Calculated properties

- YRe4Al8 (I4/mmm): r²SCAN V/N 16.2 Å³/atom
- MoS2, doped with 10^17.85 cm⁻³ P, grown at 680 °C with anion share 0.75: VASP (PBEsol) (remark: in holes, at the solubility limit) common logarithm of the doping limit per cubic centimetre 17.03
- Sn-doped Al₂₆Ga₂₂N₄₈: VASP (PBEsol, Makov-Payne) (+/−) level depth -0.227 eV, effective correlation energy U_eff 0.541 eV
- orthorhombic La₃Au₄Ge₄ (Pmmn, No. 59): PBEsol calculated VBM–CBM gap 0.00 eV
- Ba-doped Al₁₂Ga₂₄N₃₆: HSE06 momentum matrix elements and transition energies rate coefficient for radiative electron capture 0.176 10⁻¹³ cm³/s
- tetragonal ThNiBeC (P4/nmm, No. 129): r²SCAN volumetric mass density 9.10 g/cm^3, energy relative to competing phases 58 meV atom⁻¹, atomisation energy per atom 5.87 eV/atom, DOS(EF) 0.24 per eV per atom
- orthorhombic Pt₃P₂ (Ibam, No. 72), compare: mixture: PBEsol against the same mixture ΔE vs. competing-phase mixture (PBEsol) 94 meV atom⁻¹
- tetragonal Ca₂₆CrS₂₇ (I4/mmm, No. 139): harmonic phonons (r²SCAN, with PBEsol+U's Born charges) minimum optical phonon frequency at q = 0 (r2SCAN, imaginary given as negative) 81 cm-1, r2SCAN frequency of the highest-lying Γ phonon before the LO-TO correction 326 cm-1, largest imaginary phonon frequency (r2SCAN, given as negative, 0 if none) 0 cm-1, ω_max (r2SCAN) 342 cm-1, average phonon frequency (r2SCAN) 200 cm-1, ω_upper/ω_lower of the lowest phonon gap (r2SCAN, 1 if none) 1
- fourfold vacancy beside Ti and Y in HfO2 at Δμ(O) = −4.15 eV: VASP (PBEsol, Makov-Payne) energy depth of the first captured electron 1.46 eV, first-electron relaxation energy 0.930 eV
- rhombohedral ordered Ta₀.₅Nb₀.₅C (R3̄m, No. 166): r²SCAN V/N 11.2 Å³/atom
- cubic TaTc (Pm3̄m, No. 221): r²SCAN+rVV10 total magnetic moment per atom 0.00 μ_B/atom
- rhombohedral KGdO₂ (R3̄m, No. 166), Oᵢ defect: r²SCAN binding energy (BE) of one additional O atom -0.45 eV, relaxation volume of one O interstitial 8.9 Å^3, change in total magnetic moment of the cell on adding one O atom 0.00 μB
- trigonal Rb₂ScInO₄ (P3̄m1, No. 164): HSE06 calculated VBM–CBM gap 4.21 eV
- orthorhombic BaLaNi₂N₂ (Pmn2₁, No. 31): r²SCAN volumetric mass density 6.42 g/cm^3, energy relative to competing phases 33 meV atom⁻¹, atomisation energy per atom 4.90 eV/atom, DOS(EF) 0.35 per eV per atom
- orthorhombic Cu₂ZnSiS₄ (copper zinc silicon sulfide) (Pnma, No. 62): HSE06 calculated direct band gap 2.58 eV; vs measured: Cu2ZnSiS4 (wurtz-stannite, Pmn21): smallest direct gap 3.48 eV (single crystal, E parallel to c, extrapolated to 0 K, piezoreflectance)
- tetragonal Mg₂Pt₂BiSb (I4̄2d, No. 122): r²SCAN calculated VBM–CBM gap 0.00 eV
- rhombohedral NaAlTi₂O₆ (R3̄, No. 148): r²SCAN ΔHf -3.10 eV/atom
- {Ni(2-aminopyrazine)[Pd(CN)₄]}: our DFT code (PBE-D4) host–guest binding energy for SO₂ 65.8 kJ/mol, density (calc.) 1.61 g/cm^3, diameter of the largest free sphere (Df) 4.0 Å, void fraction 48.4 %
- GeSi:Ga (50% Si, N_Ga = 10^19.5 cm⁻³, T_growth = 475 °C): VASP (PBEsol) (remark: in holes, at the solubility limit) common logarithm of the doping limit per cubic centimetre 20.08
- microporous SiO₂ (IZA code ATO) at 390 K under a pressure of 4 bar: PBE-D3(BJ) ΔE vs. quartz 8.5 kJ/mol per T
- AgSc4InS8 (F-43m): PBEsol volumetric mass density 3.65 g/cm^3
- tetragonal CsAu₄InS₄ (P4₂/nmc, No. 137), (201) surface: r²SCAN+rVV10 IP 4.97 eV
- Si: silicon with 2 Al and 1 As added, and 1 Si removed, in charge state +2, structure 5f7b4d: r²SCAN ΔE vs. initial structure -0.09 eV
- defect chalcopyrite HgAl₂Se₄, (100) surface: r²SCAN+rVV10 specific surface energy 0.59 J/m2